trigonal SnVS$_{3}$Se [P3m1, no. 156]; optB86b-vdW; density of states within about 0.2 eV of the Fermi energy 0.456 states/eV per atom; spin polarization near E$_{F}$ 71.90 %; maximum spin magnetic moment on a single atom 1.168 μ_B
cubic SnNb$_{3}$ [Pm$\bar{3}$m, no. 221]; SCAN; density of states within about 0.2 eV of the Fermi energy 0.929 states/eV per atom
Cu [Fm-3m]; PBE; density of states within about 0.2 eV of the Fermi energy 0.304 states/eV per atom; Fermi-surface average of v$_{F}$ 10.91 10⁵ m/s
tetragonal SnZnS$_{2}$ [P4mm, no. 99]; SCAN; density of states within about 0.2 eV of the Fermi energy 0.113 states/eV per atom
orthorhombic Se [Pbam, no. 55]; r2SCAN (remark: doubtful); density of states within about 0.2 eV of the Fermi energy 0.495 states/eV per atom; Fermi-surface average of v$_{F}$ 8.536 10⁵ m/s
rhombohedral Nb$_{3}$Ta$_{2}$C$_{5}$ [R$\bar{3}$m, no. 166], +1% biaxial strain in the (0001) plane, other dimensions held; LDA; density of states within about 0.2 eV of the Fermi energy 0.383 states/eV per atom
AlV [P4/mmm]; r2SCAN; density of states within about 0.2 eV of the Fermi energy 0.625 states/eV per atom; Fermi-surface average of v$_{F}$ 3.918 10⁵ m/s
rhombohedral ZrHf$_{4}$N$_{5}$ [R$\bar{3}$m, no. 166]; PBEsol; density of states within about 0.2 eV of the Fermi energy 0.328 states/eV per atom
monoclinic Sn$_{2}$InCu$_{3}$Ag$_{2}$ [Pm, no. 6], +2% biaxial strain in the (100) plane; vdW-DF-cx; density of states within about 0.2 eV of the Fermi energy 0.327 states/eV per atom
orthorhombic AuIn$_{2}$Ag [Cmmm, no. 65]; r2SCAN; density of states within about 0.2 eV of the Fermi energy 0.263 states/eV per atom; Fermi-surface average of v$_{F}$ 11.08 10⁵ m/s
tetragonal MgLiH$_{2}$ [P4/mmm, no. 123], at 10 GPa; PBEsol; density of states within about 0.2 eV of the Fermi energy 0.203 states/eV per atom; Fermi-surface average of v$_{F}$ 6.632 10⁵ m/s; polycrystalline shear modulus in the Voigt-Reuss-Hill approximation 22.88 GPa; isotropic Young's modulus in the Voigt–Reuss–Hill (VRH) scheme 61.73 GPa; C11 150.1 GPa; C12 46.68 GPa
TiMoIr3Co3 [Pm]; optB88-vdW; density of states within about 0.2 eV of the Fermi energy 0.735 states/eV per atom
rhombohedral In$_{2}$CO [R3m, no. 160]; WC; density of states within about 0.2 eV of the Fermi energy 0.211 states/eV per atom
W [Im-3m]; RPBE; density of states within about 0.2 eV of the Fermi energy 0.453 states/eV per atom; Fermi-surface average of v$_{F}$ 8.231 10⁵ m/s
W2O3S3 [Cmm2], at 4 GPa; LAK (remark: doubtful); density of states within about 0.2 eV of the Fermi energy 0.082 states/eV per atom
tetragonal SnNbCa$_{2}$O$_{6}$ [P4/mmm, no. 123], on the lattice of Sr2NbSnO6; PBEsol; density of states within about 0.2 eV of the Fermi energy 0.323 states/eV per atom
monoclinic Sn$_{2}$NiAg$_{5}$ [Pm, no. 6]; PBEsol; density of states within about 0.2 eV of the Fermi energy 0.377 states/eV per atom
cubic RuNi [Pm$\bar{3}$m, no. 221]; PBEsol; density of states within about 0.2 eV of the Fermi energy 1.129 states/eV per atom; Fermi-surface average of v$_{F}$ 4.264 10⁵ m/s; direction-averaged Drude plasma frequency 7.463 eV; orientation-averaged ρλ product 4.661 10⁻¹⁶ Ω m²
tetragonal In [I4$_{1}$/amd, no. 141]; PBEsol; density of states within about 0.2 eV of the Fermi energy 0.526 states/eV per atom; Fermi-surface average of v$_{F}$ 13.22 10⁵ m/s
orthorhombic ScB$_{3}$N$_{4}$ [Pmm2, no. 25]; LDA; density of states within about 0.2 eV of the Fermi energy 0.108 states/eV per atom
orthorhombic VTa$_{3}$C$_{4}$ [Pmmm, no. 47], on the lattice of Ta3NbC4; LDA; density of states within about 0.2 eV of the Fermi energy 0.405 states/eV per atom
orthorhombic Sn$_{2}$NiAu$_{2}$Pd$_{3}$ [Pmm2, no. 25]; rVV10; density of states within about 0.2 eV of the Fermi energy 0.484 states/eV per atom
cubic PtMg [P2$_{1}$3, no. 198], -1% biaxial strain in the (001) plane; SCAN; density of states within about 0.2 eV of the Fermi energy 0.381 states/eV per atom
trigonal InCoNi [P3m1, no. 156]; PBEsol; density of states within about 0.2 eV of the Fermi energy 1.179 states/eV per atom; spin polarization near E$_{F}$ -58.36 %; maximum spin magnetic moment on a single atom 1.630 μ_B
rhombohedral ScGdTe$_{2}$ [R$\bar{3}$m, no. 166], +0.8% uniaxial strain along [1-100]; r2SCAN (remark: doubtful); density of states within about 0.2 eV of the Fermi energy 0.664 states/eV per atom; spin polarization near E$_{F}$ -15.06 %
rhombohedral MgSiPAs [R3m, no. 160], +3% biaxial strain in the (0001) plane, other dimensions held; AM05; density of states within about 0.2 eV of the Fermi energy 0.337 states/eV per atom; Fermi-surface average of v$_{F}$ 2.948 10⁵ m/s
orthorhombic Ag$_{3}$As [Pmm2, no. 25], +1% biaxial strain in the (001) plane; SCAN; density of states within about 0.2 eV of the Fermi energy 0.304 states/eV per atom; Fermi-surface average of v$_{F}$ 7.461 10⁵ m/s
hexagonal MoCrN$_{2}$ [P6$_{3}$/mmc, no. 194]; LAK (remark: doubtful); density of states within about 0.2 eV of the Fermi energy 0.623 states/eV per atom
ordered HgS0.25Se0.25Te0.5 [Pmm2]; PBEsol (remark: doubtful); density of states within about 0.2 eV of the Fermi energy 0.468 states/eV per atom
Cs2CuAsBr6 [P4/mmm]; PBE (remark: doubtful); density of states within about 0.2 eV of the Fermi energy 0.172 states/eV per atom
TaMoS4 [P-6m2], -1.2% biaxial strain in the (0001) plane; PBE; density of states within about 0.2 eV of the Fermi energy 0.384 states/eV per atom
rhombohedral WTaCSi [R3m, no. 160]; LDA; density of states within about 0.2 eV of the Fermi energy 0.731 states/eV per atom; Fermi-surface average of v$_{F}$ 4.117 10⁵ m/s